{"compound": "TiTa2AgZnSn2Ge", "space_group": "Pm", "method": "DFT (r2SCAN)", "density [g/cm³]": 9.64, "energy above competing phases [meV/atom]": 115, "cohesive energy [eV/atom]": 4.57, "states at Fermi level [per eV per atom]": 0.39}
{"compound": "CuZnCoFeS4", "space_group": "P2_1", "method": "r²SCAN+rVV10", "density [g/cm³]": 4.22, "energy above competing phases [meV/atom]": 79, "cohesive energy [eV/atom]": 4.06, "states at Fermi level [per eV per atom]": 0.20}
{"compound": "VAu4", "space_group": "I4/m", "method": "DFT (r2SCAN)", "density [g/cm³]": 16.35, "energy above competing phases [meV/atom]": 17, "cohesive energy [eV/atom]": 3.76, "states at Fermi level [per eV per atom]": 0.41}
{"compound": "Zn2GaO3(NO3)", "space_group": "P21/c", "method": "r²SCAN+rVV10", "density [g/cm³]": 4.52, "energy above competing phases [meV/atom]": 57, "cohesive energy [eV/atom]": 4.12}
{"compound": "LiNbFeCoP2", "space_group": "P-4m2", "method": "DFT (r2SCAN)", "density [g/cm³]": 5.95, "cohesive energy [eV/atom]": 4.72, "states at Fermi level [per eV per atom]": 0.395}
{"compound": "V3O4", "space_group": "P-1", "method": "r²SCAN+U", "density [g/cm³]": 4.92, "energy above competing phases [meV/atom]": 22, "states at Fermi level [per eV per atom]": 0.05}
{"compound": "HfZr2C", "space_group": "C222_1", "method": "DFT (r2SCAN)", "density [g/cm³]": 8.23, "energy above competing phases [meV/atom]": 127, "cohesive energy [eV/atom]": 6.79, "states at Fermi level [per eV per atom]": 0.76}
{"compound": "BaYGe2", "space_group": "P2_1/c", "method": "DFT (r2SCAN)", "density [g/cm³]": 5.44, "energy above competing phases [meV/atom]": 49, "cohesive energy [eV/atom]": 4.28, "states at Fermi level [per eV per atom]": 0.41}
{"compound": "ordered Sc0.75In0.25N", "space_group": "P4/nmm", "method": "DFT (r2SCAN)", "density [g/cm³]": 5.43, "energy above competing phases [meV/atom]": 52, "cohesive energy [eV/atom]": 5.81}
{"compound": "Au5SbS4", "space_group": "Cm", "method": "r²SCAN+rVV10", "density [g/cm³]": 8.94, "energy above competing phases [meV/atom]": 39, "cohesive energy [eV/atom]": 3.50}
{"compound": "CoTiMoS6", "space_group": "Pm", "method": "r²SCAN+rVV10", "density [g/cm³]": 4.26, "energy above competing phases [meV/atom]": 53, "cohesive energy [eV/atom]": 4.77, "states at Fermi level [per eV per atom]": 0.21}
{"compound": "Y2Pt2Te5", "space_group": "P-1", "method": "r²SCAN+rVV10", "density [g/cm³]": 7.48, "energy above competing phases [meV/atom]": 74, "cohesive energy [eV/atom]": 4.75, "states at Fermi level [per eV per atom]": 0.24}